Simulation summary

[GGA-PBEsol] SrPd2As2 [I4/mmm]: electronic density of states near the Fermi level (within about 0.2 eV) = 0.380 states/eV per atom, isotropically averaged Drude plasma energy = 4.849 eV, intraband plasma energy for polarisation parallel to the basal plane = 4.360 eV, Drude ħω_p (c-axis component) = 5.702 eV, product of resistivity and electron mean free path, averaged over directions = 14.66 10⁻¹⁶ Ω m², ab-plane ρ × λ = 17.51 10⁻¹⁶ Ω m²
[r²SCAN] AgCu5Sn2 [Pmm2], -1.6% biaxial strain in the (001) plane: electronic density of states near the Fermi level (within about 0.2 eV) = 0.258 states/eV per atom, mean in-plane stress (negative in compression) = -1.945 GPa
[AM05] ZrTaNb2N4 [P-6m2]: electronic density of states near the Fermi level (within about 0.2 eV) = 0.223 states/eV per atom
[PBE+rVV10L] TiSnWSe6 [Cm]: electronic density of states near the Fermi level (within about 0.2 eV) = 0.419 states/eV per atom
[GGA-PBE] TeMoO6 [P4/mmm], at 1.5 GPa (remark: doubtful: the average over energy may be far from the value at the Fermi level itself, and can even change the other way): electronic density of states near the Fermi level (within about 0.2 eV) = 0.111 states/eV per atom
[LDA] C49 HfSi2 [Cmcm]: electronic density of states near the Fermi level (within about 0.2 eV) = 0.215 states/eV per atom
[LDA] TiPtS4 [P-3m1]: electronic density of states near the Fermi level (within about 0.2 eV) = 0.197 states/eV per atom
[LDA] AgNiCu2 [R-3m], on the lattice of CoNiCu2: electronic density of states near the Fermi level (within about 0.2 eV) = 0.457 states/eV per atom, avg. Fermi velocity vF = 6.061 10⁵ m/s